Within r2SCAN linear response, mean field, alpha-MnS (Fm-3m) (transition: Néel) is found to have a mean-field Néel temperature by linear response of 255 K.

α-MnSe (Fm-3m) (transition: Néel) was studied in r2SCAN linear response, mean field, where its mean-field Néel temperature by linear response equals 197 K.

Within r2SCAN linear response, FeLi₄Sb₂ (P4₁22) (transition: Néel) is found to have a mean-field Néel temperature by linear response of 648 K, a Curie-Weiss temperature by linear response of 212 K, a magnon bandwidth by linear response of 153 meV and a magnon speed by linear response of 28.2 km/s.